First-principles data

[RPBE on rescaled r²SCAN geometries] intermetallic Al₂Sc (Fd3̄m), unsupported (111) film with a thickness of 1.53 nm, made, 13 atomic layers, both faces Al-terminated and cut 1.64 Å above the next Sc layer (remark: not checked against measurements): excess energy with respect to bulk at 0 K with metallic aluminum as the reference for surplus atoms = 0.124 eV atom⁻¹, excess energy normalised by nominal surface area (T = 0 K, extra atoms referred to aluminum metal) = 0.82 J/m2
[r²SCAN on r²SCAN+rVV10 geometries] amorphous InGaZnO4, one Ne atom, at one cell's bottleneck, in a ring of 2 Ga, 3 In, 1 Zn and 6 O atoms, centred 1.75 Å from the nearest atom of the undisturbed glass, closest contact Ne to O 2.27 Å (remark: not checked against measurements; a learned potential made the glass; bonds of the glass change; a lower path may be missing): energy barrier for permeation from the gas phase to the highest saddle point on the most favourable path through the glass = 2.64 eV, diffusion barrier (highest point on the lowest-barrier path through the glass, relative to the lowest-energy site) = 1.91 eV
[r²SCAN] Mg,Ta-codoped polar orthorhombic Hf₀.₅Zr₀.₅O₂ (Pca2₁) with 3.12% Mg and 6.25% Ta on the cation sites, stress-free, one quasi-random Zr15Hf14Ta2MgO64 cell, uniform polarization reversal with oxygen crossing the cation planes, through Pbcm (remark: the same calculation in r2SCAN+rVV10 missed its lab check; real films switch at far lower fields): intrinsic coercive field from max. dE/dP along the path, forward switching = 16.2 MV/cm, backward-switching intrinsic Ec, from the steepest gradient of the energy–polarization path = 16.4 MV/cm
[RPBE on rescaled r²SCAN geometries] Cu (copper) (Fm3̄m), (100) cleavage through a layer of substitutional Ca on Cu sites, 3.92 Ca per nm² or 1 per 4 primitive cells of the plane, neutral cell, cut between atomic planes 1.79 Å apart (remark: not checked against measurements): change in rigid work of separation per Ca atom relative to the pure crystal = -0.82 eV, ideal cleavage strength (rigid separation, estimated at the opening where the r2SCAN stress peaks) = 13.8 GPa, estimated change in peak cohesive stress (σ_max − σ_max,pure)/σ_max,pure at the r2SCAN peak-traction opening = -24.5 %
[LAK on r²SCAN geometries] amorphous In-Ga-O with In:Ga = 3:1, O atom (of a hydroxyl; neighbours In at 2.18 Å (which has 6 O), In at 2.20 Å (6 O), In at 2.24 Å (6 O); H at 1.022 Å; 1.02 Å from the defect) at interstitial H (charge +1; as a hydroxyl; nearest metals In at 2.4 Å, In at 2.4 Å, In at 2.8 Å, In at 2.9 Å and In at 2.9 Å) (remark: such values missed their lab check; a learned potential made the glass; the sign means little, as η is near 1): ¹⁷O C_Q = -3.79 MHz, EFG asymmetry parameter η = 0.79
[HSE06] quartz (silicon dioxide) (P3₂21), substitutional Cd on the Si site, charge +2, spin 2, about C2 symmetry, nucleus: O with 2 Si at 1.59 to 1.63 Å, 2.49 Å from the atom with the most spin, mean of 2 alike (remark: a lower, rearranged state exists; the ground state is unsure): smallest-magnitude principal value of the ¹⁷O hyperfine tensor = 0.98 MHz, intermediate-magnitude principal value of the ¹⁷O hyperfine tensor = 1.02 MHz, principal component of A(¹⁷O) with the largest absolute value = -8.31 MHz, core-polarization contribution to the ¹⁷O isotropic hyperfine coupling constant = 2.50 MHz
[LDA on r²SCAN+rVV10 geometries] Al dopant on the Hf site at the 180° (010) domain wall in orthorhombic Pca2_1 HfO₂, with the tetragonal pattern kept and the polar layers in register, at -1% biaxial strain across the polar axis, charge -1, defect at (0, 0, 0) of the non-polar parent's cell, one defect per 53 Å² of wall, wall moving with oxygen staying in its cation tetrahedron (remark: not checked against measurements; may be far too low, as this method favours a form midway through the step): activation energy for motion of an equal area of pristine domain wall = 0.128 eV
[rev-vdW-DF2 on r²SCAN+rVV10 geometries] amorphous-phase Ta₃N₅, one N2 molecule, at one cell's lowest site, centred 2.24 Å from the nearest atom of the undisturbed glass, closest contact N to Ta 2.20 Å (remark: not checked against measurements; a learned potential made the glass; bonds of the glass change; for the intact gas, which may also react with the glass): solution energy E_sol (gas-phase reference, negative = bound) = 1.38 eV
[r²SCAN] germanium dangling bond back-bonded to three germanium atoms near the interface of GeO₂ with Ge(001), 1.5 Å into the Ge from interface 2, total charge -1, reaction: Ge-H + H in a bond of the channel → bare Ge + H2 (remark: one path at one site in one model; the bonds that change differ from those named; may include a change elsewhere in the stack; an end point may not be fully relaxed; not checked against measurements): energy of the initial state relative to the neutral dangling bond alone, H2 in the gas and an electron at the conduction edge of Ge = 0.10 eV, energy of the transition state relative to the neutral dangling bond alone, H2 in the gas and an electron at the conduction edge of Ge = 1.32 eV
[r²SCAN on r²SCAN+rVV10 geometries] clean TiN(100) slab, adsorbed product of the step SiH4 → SiH3* + H*, coverage 0.86 per nm² (remark: the program warned about the relaxation's electronic state; the product may have lower forms): post-adsorption work function φ = 3.89 eV
[HSE06 on r²SCAN geometries] In₂O₃ with an amorphous structure, O atom (bonded to 4 In at 2.20 to 2.34 Å), defect-free, quenched sample 6 (remark: such values missed their lab check; a learned potential made the glass): ¹⁷O C_Q = -1.14 MHz
[ωB97M-V/SMD//B3LYP-D4 with no outer waters] aqueous [CuBr2]⁻, linear, singlet: copper–bromine Wiberg bond order (WBO) = 0.35
[HSE06] monoclinic HfO2 (P21/c), Lu on Hf's site, charge 0, spin 1/2, about C1 symmetry, nucleus: Hf with 7 O at 2.04 to 2.20 Å, 2.11 Å from the atom with the most spin (remark: a lower, rearranged state exists; the isotropic part lacks core polarization): isotropic hyperfine coupling constant of ¹⁷⁷Hf = -19.9 MHz, ¹⁷⁷Hf dipolar HFC A_dip (A∥ = A_iso + 2A_dip) = -0.77 MHz
[r²SCAN] O vacancy with 2 Al in place of Hf and Zr beside it near the interface of orthorhombic Hf0.5Zr0.5O2(100) on amorphous SiO2, 0.3 Å into the orthorhombic Hf0.5Zr0.5O2 from interface 1 (remark: one site in one model; a metastable level in HSE06; involves a charge at which the stack's own anions bond to each other; the same calculation in HSE06 missed its lab check): (+2/+1) charge transition level above the VBM of orthorhombic Hf₀.₅Zr₀.₅O₂ = 1.00 eV
[HSE06 ΔSCF on r²SCAN geometries] amorphous In-Ga-Zn oxide (In:Ga:Zn = 1:1:2), O atom (neighbours Zn at 1.87 Å (which has 3 O), Zn at 1.94 Å (4 O), Zn at 1.94 Å (5 O); 3.26 Å from the defect) at an O vacancy holding one H (charge -1; as H on metal; the missing O was bonded to 2 In and 2 Zn; nearest metals Zn at 1.7 Å, Zn at 2.0 Å, In at 2.1 Å, In at 2.1 Å and In at 3.1 Å) (remark: not checked against measurements; a learned potential made the glass; it may ionize in a larger cell; metals trap two of the electrons, and in HSE06 such forms are almost never as stable as charge +1; without the cell's charged background, about 0.2 eV higher per unit of positive charge): ΔBE(O 1s) relative to the O mean in the defect-free film = -1.15 eV
[RPBE//rev-vdW-DF2] Ir(CH₂CHCH₂)(ads) → Ir(CH₂CCH₂)(ads) + H(ads) on Ir(111) at a N precoverage of 5.8 nm⁻², 1.03 nm² cell (remark: the barrier may be too low, as DFT didn't follow the whole path; DFT didn't follow the whole path): activation energy from the adsorbed reactant = 1.38 eV, ETS − E(separately adsorbed products) = 0.41 eV
[HSE06 on r²SCAN geometries] GaSb (F-43m), interstitial Be at the Sb core of the 90° Shockley partial, Burgers vector 1/6⟨112⟩, line along ⟨110⟩, glide plane (111), core structure: glide set, with the double-period reconstruction, one defect per 17.3 Å of line (remark: the same calculation in r2SCAN missed its lab check in Si; the core shifts or is rebuilt, so it depends on the defects' spacing; includes the potential of a charged line, which depends on the cell; an electronic state is unsure): binding energy to the dislocation (positive = attractive) at a Fermi level 0.1 eV above the VBM = 0.62 eV, binding energy to the dislocation (positive = attractive) at a Fermi level 0.58 eV above the VBM = 1.56 eV
[HSE06 on r²SCAN geometries] amorphous oxide with a metal composition of In:Ga:Zn = 5:1:6, O atom (bonded to 2 In and 1 Zn; to 3 In and 1 Zn without the defect; 2.70 Å from the defect) at an O vacancy (charge +2; the missing O was bonded to 2 In and 2 Zn; nearest metals Zn at 2.1 Å, In at 2.2 Å, In at 2.3 Å, Zn at 2.4 Å and Zn at 3.2 Å) (remark: such values missed their lab check; a learned potential made the glass): ¹⁷O C_Q = 4.55 MHz
[optB88-vdW//rev-vdW-DF2] reaction Ni(NO)* → Ni* + NO* on Al-terminated NiAl(100) (remark: this method puts whole depositions too far uphill): reaction energy at infinite separation of the adsorbed species = -1.50 eV
[PW6B95-D3(BJ)//ωB97X-D3(BJ)] gas-phase ligand exchange Rh(hfac)(CO)₂ + AlCl₃ → RhCl(CO)₂ + Al(hfac)Cl₂, hfac: hexafluoroacetylacetonate (remark: not checked against measurements): 298 K enthalpy of the transition structure for elementary step 2 of 2 on the singlet PES relative to infinitely separated reactants = -96.4 kJ mol⁻¹
[HSE06] H interstitial at SiO₂/polar Al₀.₂₅Ga₀.₇₅N interfaces, 3.6 Å into the amorphous SiO2 from interface 2, the N face, (000-1), of Al0.25Ga0.75N against SiO2, bonded to 1 O at charge +1, bonded to 1 Ga at charge -1 (remark: one site in one model): M_tot (spin) for charge state +1 = 0.00 μB, nearest-neighbour distance of the H atom (H–O), q = +1 = 0.982 Å, atomic charge of H in the intrinsic atomic orbital basis, charge state +1 = 0.41 e
[ωB97M-V/SMD//B3LYP-D4] the aqueous cleavage of the Zr-O bond of Zr(OH)3-OZr(OH)3 (a cluster model of ZrO2) by water, 3 further explicit waters, in pure water, hydrolysis (remark: this method missed its lab check; includes the metal's uptake of water; the metal may hold too few waters; forms with a further bridge, which can be much lower, were left out): electronic energy of the pre-reaction complex with respect to the separated reactants = -139.7 kJ mol⁻¹, electronic energy of the Zr–O bond-breaking TS with respect to the isolated reactants = -92.2 kJ mol⁻¹, relative electronic energy of the product complex (separated reactants set to zero) = -98.5 kJ mol⁻¹
[RPBE//rev-vdW-DF2] HCOOH(ads) → HCOO(ads) + H(ads) on Me-amd-precovered (3.1 nm⁻²) Ru(0001), 1.59 nm² cell, Me-amd: N,N'-dimethylacetamidinate: ETS − E(separately adsorbed products) = 0.77 eV
[r²SCAN+rVV10] fully passivated Ge(100)-2×1 with one OH on each dimer atom along one side of the row and one H on each along the other, band of the antisymmetric N-C stretch of CH3 bonded to N (3 modes per cell) at the reacting site after the step O-H* + Hf(NMe2)4 → O-Hf(NMe2)3* + HNMe2, 1.3 nm² cell (remark: not checked against measurements; the product may have lower forms): IR intensity per cell from the dynamic dipole normal to the surface = 65 km/mol
[RPBE//rev-vdW-DF2] the reaction ZrCp2Cl2* → ZrCpCl2* + (Cp)* on Si-terminated ZrSi2(021) (axes c < a < b) (remark: the barrier may be far too high, as the path may not begin at the reactant's lowest pose; the saddle is mainly another motion than the bond's breaking; the reactant is unbound in this method, so this means little): activation energy from the adsorbed reactant = 0.92 eV
[r²SCAN] monoclinic ZrO2 (P21/c), C on O's site next to Ta on Zr's site, charge -1, on the O site with 4 Zr at 2.15 to 2.27 Å (remark: such values missed their lab check): initial-state O 1s BE shift vs. pristine bulk (one atom, 5.1 Å from defect center) = -0.31 eV
[HSE06-D3(BJ)//r²SCAN+rVV10] bulk Y2O3 (Ia-3), etch reaction 1/2 Y2O3(s) + 3 CH3OH(g) → Y(OCH3)3(g) + 1.5 H2O(g) (remark: only r2SCAN+rVV10 has a lab check's verdict): ΔE_rxn per atom removed (overall reaction) = 2.97 eV
[r²SCAN] amorphous In-Zn oxide (In:Zn = 1:5), O atom (bonded to 4 Zn; 2.93 Å from the defect) at an O vacancy holding one H (charge +1; as H on metal; the missing O was bonded to 4 Zn; nearest metals Zn at 1.9 Å, Zn at 2.0 Å, Zn at 2.1 Å, Zn at 2.1 Å and Zn at 3.5 Å) (remark: not checked against measurements; a learned potential made the glass; without the cell's charged background, about 0.2 eV higher per unit of positive charge; with the core hole its sign may differ): O 1s binding energy shift without final-state effects, relative to the O average in the defect-free film = 0.69 eV, initial-state ΔBE(O 1s) vs. the same atom without the defect = 0.50 eV
[HSE06 on r²SCAN geometries] amorphous In-Ga-O with In:Ga = 1:2, Ga atom (bonded to 5 O at 1.84 to 2.18 Å), defect-free, quenched sample 4 (remark: such values missed their lab check; a learned potential made the glass): quadrupole interaction constant C_Q of the ⁷¹Ga nucleus = -18.9 MHz
[HSE06 ΔSCF on r²SCAN geometries] amorphous Ga2O3, nearest metal to an H on metal at an O vacancy holding one H (charge +1) (remark: not checked against measurements; a learned potential made the glass; without the cell's charged background, about 0.2 eV higher per unit of positive charge; some sites include a lasting rearrangement of the glass): Ga 2p ⟨ΔEb⟩ over 24 Ga sites (zero at the mean Ga binding energy of the film without defects) = 0.15 eV, minimum Ga 2p core-level binding-energy shift over 24 Ga sites (relative to the Ga mean in the defect-free film) = -0.38 eV, XPS binding-energy shift of Ga 2p from the gallium average in the defect-free film (highest value among 24 sites where the probed atom is Ga) = 0.63 eV, Ga 2p XPS binding energy shift from the gallium average of the defect-free film, mean of the 14 sites coordinated to 3 O and 1 H = 0.11 eV, Ga 2p XPS binding energy shift from the gallium average of the defect-free film, mean of the 10 sites coordinated to 4 O and 1 H = 0.21 eV
[ωB97M-V/SMD//B3LYP-D4] the intermediate in the aqueous cleavage of the Si-O bond of Si(OH)3-OTi(OH)3 (a cluster model of a silicate of Ti) by acid hydrolysis with H3O⁺, 3 further explicit waters, etchant at 1 mol/L, associative path; at this point: adduct: Wiberg bond order between the central Si and the leaving O = 0.47, IAO net charge q(Si) of the central atom = 1.87 e, intrinsic atomic orbital (IAO) charge of the departing oxygen = -0.70 e
[rev-vdW-DF2] unmodified GaN (101̄0) surface, ordered monolayer of the carboxylic acid C13H23F3O2 (R-COOH → RCOO* + H*, R = 12,12,12-trifluorododecyl, H* on a surface anion), 3.04 molecules per nm², 1 per cell (remark: this kind of calculation missed its lab check; such tilts were far too large): polar angle of the tail axis measured from the substrate normal = 57 degrees